Computed values

HSE06 + Boltzmann transport with a constant mean free path run on Bi3Se4 (space group R-3m), r2SCAN structure (remark: not checked against measurements; without dispersion, so weakly bound layers or chains may lie too far apart) finished: three-axis average of the transverse orbital MR at a field-mean free path product of 100 T nm = 2.1 %, three-axis average of the transverse orbital MR at a field-mean free path product of 1000 T nm = 51 %, longitudinal orbital MR ratio [ρ(B) − ρ(0)]/ρ(0) at Bℓ = 100 T nm, three-axis mean = 1.5 %, longitudinal orbital MR ratio [ρ(B) − ρ(0)]/ρ(0) at Bℓ = 1000 T nm, three-axis mean = 31 %
harmonic transition-state theory on RPBE//rev-vdW-DF2 run on breakdown of CHC already adsorbed on Al-terminated RuAl(100) into CH* and adsorbed C finished: base-10 logarithm of the forward reaction rate constant in s⁻¹ at 200 °C = -5.9, base-10 logarithm of the forward reaction rate constant in s⁻¹ at 300 °C = -2.6, base-10 logarithm of the forward reaction rate constant in s⁻¹ at 400 °C = -0.3, log₁₀(k_−1/s⁻¹), reverse step, per site with θ = 1 for each reacting adsorbate, T = 300 °C = 4.1
rev-vdW-DF2 run on dissociation of adsorbed Cu(C₂H₄) into Cu* and C₂H₄* on Cu(111) (remark: this method puts whole depositions too far uphill) finished: ΔE of reaction with adsorbates at infinite separation = 0.57 eV
DFT (r2SCAN) run on amorphous InGaZnO4 of low density (4.75 g/cm³), In atom (bonded to 4 O; 3.19 Å from the defect) at an O vacancy (charge 0; the missing O was bonded to 1 In and 1 Ga; nearest metals In at 1.6 Å, Ga at 1.6 Å, In at 3.2 Å, Zn at 3.6 Å and Ga at 3.8 Å) (remark: such values missed their lab check, which had only other elements; a learned potential made the glass; the sign means little, as η is near 1) finished: C_Q(¹¹⁵In) = -198 MHz, asymmetry parameter η of the electric field gradient tensor = 0.94